DD-PBE0 predicts that one N atom replacing one O atom in amorphous Ga-Zn oxide (Ga:Zn atomic ratio 2:1) (O site, first coordination shell in the undefected structure: 2 Ga (1.82, 1.95 Å) + 1 Zn (1.98 Å)) (remark: a learned potential made the glass; not checked against measurements, and a related check on crystals missed; one site in one model) has an O vacancy filling energy relative to ½N2 (q = 0 empty, q = -1 filled, EF at the CBM, negative if exothermic) of -0.87 eV and an O vacancy filling energy relative to ½N2 (q = +2 empty, q = -1 filled, EF at the CBM, negative if exothermic) of -2.74 eV.